DFT results

BaMg₂O₃ (space group Cmc2₁, #36) by HSE06 -> calculated minimum direct energy gap 5.14 eV, crystal density 4.30 g/cc, ΔE vs. competing phases 76 meV per atom